First-principles data

transition-state theory on HSE06-D3(BJ)//r2SCAN+rVV10 run on a-SiO2 (4.1 OH/nm²), reaction OH* + AcOH → OAc* + H2O (AcOH = acetic acid), 1.45 nm² slab cell, gas phase at 10 Pa (remark: r2SCAN+rVV10 missed its lab check on sticking probabilities; one patch of a glass that a learned potential made; the slab has a lower form) finished: Arrhenius activation energy referenced to the adsorbed state at 250 °C = 1.07 eV, log10 of the rate constant from the adsorbed state in s⁻¹ at 250 °C = 1.9, log10(k_rev/s⁻¹) at 250 °C = 6.3, lg of the reactive collision probability at the surface at 250 °C = -6.1